First-principles data

Q: What does r²SCAN+rVV10 give for Ba3PtSe2 in Immm?
A: The rms vibrational amplitude of barium along a single axis at T = 0 K is 0.041 angstrom, the rms vibrational amplitude of platinum along a single axis at T = 0 K is 0.041 angstrom and the rms vibrational amplitude of selenium along a single axis at T = 0 K is 0.046 angstrom.

Q: What does r²SCAN give for RbTlMgF4 in I4mm?
A: The rms vibrational amplitude of rubidium along a single axis at T = 0 K is 0.049 angstrom, the rms vibrational amplitude of thallium along a single axis at T = 0 K is 0.042 angstrom, the rms vibrational amplitude of magnesium along a single axis at T = 0 K is 0.051 angstrom and the rms vibrational amplitude of fluorine along a single axis at T = 0 K is 0.068 angstrom.

Q: What does r²SCAN give for LaRh2P2 in P4/nmm?
A: The rms vibrational amplitude of lanthanum along a single axis at T = 0 K is 0.033 angstrom, the rms vibrational amplitude of rhodium along a single axis at T = 0 K is 0.036 angstrom and the rms vibrational amplitude of phosphorus along a single axis at T = 0 K is 0.047 angstrom.

Q: What does r²SCAN give for KAgZrSeS2 in P21/m?
A: The rms vibrational amplitude of potassium along a single axis at T = 0 K is 0.069 angstrom, the rms vibrational amplitude of silver along a single axis at T = 0 K is 0.048 angstrom, the rms vibrational amplitude of zirconium along a single axis at T = 0 K is 0.041 angstrom, the rms vibrational amplitude of selenium along a single axis at T = 0 K is 0.045 angstrom and the rms vibrational amplitude of sulfur along a single axis at T = 0 K is 0.051 angstrom.

Q: What does r²SCAN+rVV10 give for NiGa2S4 (nickel gallium sulfide) in P-3m1?
A: The rms vibrational amplitude of nickel along a single axis at T = 0 K is 0.045 angstrom, the rms vibrational amplitude of gallium along a single axis at T = 0 K is 0.043 angstrom and the rms vibrational amplitude of sulfur along a single axis at T = 0 K is 0.049 angstrom.

Task: estimate the r²SCAN result for Na3LiZnTeO6 in C2.
Answer: rms vibrational amplitude of sodium along a single axis at T = 0 K 0.061 angstrom, rms vibrational amplitude of lithium along a single axis at T = 0 K 0.089 angstrom, rms vibrational amplitude of zinc along a single axis at T = 0 K 0.042 angstrom, rms vibrational amplitude of tellurium along a single axis at T = 0 K 0.029 angstrom and rms vibrational amplitude of oxygen along a single axis at T = 0 K 0.055 angstrom

Task: estimate the r²SCAN+rVV10 result for Rb3Fe2S4 in Pnma.
Answer: rms vibrational amplitude of rubidium along a single axis at T = 0 K 0.054 angstrom, rms vibrational amplitude of iron along a single axis at T = 0 K 0.048 angstrom and rms vibrational amplitude of sulfur along a single axis at T = 0 K 0.058 angstrom

Task: estimate the r²SCAN+rVV10 result for Mg2CdZn2Te5 in I-4m2.
Answer: rms vibrational amplitude of magnesium along a single axis at T = 0 K 0.063 angstrom, rms vibrational amplitude of cadmium along a single axis at T = 0 K 0.047 angstrom, rms vibrational amplitude of zinc along a single axis at T = 0 K 0.052 angstrom and rms vibrational amplitude of tellurium along a single axis at T = 0 K 0.042 angstrom

Task: estimate the r²SCAN result for La4O4SeS2 in Amm2.
Answer: rms vibrational amplitude of lanthanum along a single axis at T = 0 K 0.033 angstrom, rms vibrational amplitude of oxygen along a single axis at T = 0 K 0.058 angstrom, rms vibrational amplitude of selenium along a single axis at T = 0 K 0.045 angstrom and rms vibrational amplitude of sulfur along a single axis at T = 0 K 0.056 angstrom

Q: What does r²SCAN give for anatase HfO2 in I41/amd?
A: The rms vibrational amplitude of hafnium along a single axis at T = 0 K is 0.027 angstrom and the rms vibrational amplitude of oxygen along a single axis at T = 0 K is 0.056 angstrom.

Task: estimate the r²SCAN result for Ti2CN in R-3m.
Answer: rms vibrational amplitude of titanium along a single axis at T = 0 K 0.037 angstrom, rms vibrational amplitude of carbon along a single axis at T = 0 K 0.049 angstrom and rms vibrational amplitude of nitrogen along a single axis at T = 0 K 0.049 angstrom

Q: What does r²SCAN+U give for CuMnTe4O10 in P42/nbc?
A: The rms vibrational amplitude of copper along a single axis at T = 0 K is 0.045 angstrom, the rms vibrational amplitude of manganese along a single axis at T = 0 K is 0.046 angstrom, the rms vibrational amplitude of tellurium along a single axis at T = 0 K is 0.035 angstrom and the rms vibrational amplitude of oxygen along a single axis at T = 0 K is 0.061 angstrom.